DFT results

Calculations on C replacing Si near the interface between nitrided SiO2 and the 4H-SiC(11-20) substrate (0.9 Å into the 4H-SiC from interface 1, at a site bonded to 1 C + 2 N + 1 O) with r2SCAN (remark: one site in one model; one charge is only metastable; the same calculation in HSE06 missed its lab check) yield a thermodynamic transition level ε(+1/0) relative to the 4H-SiC valence band maximum of -0.21 eV, a thermodynamic transition level ε(0/-1) relative to the 4H-SiC valence band maximum of 2.84 eV and a thermodynamic transition level ε(-1/-2) relative to the 4H-SiC valence band maximum of 3.37 eV.